At the MACE-MPA-0 (machine-learned potential) level, HfZr3Zn4 (space group Im-3m, cubic) shows a V/N of 18.4 Å3/atom.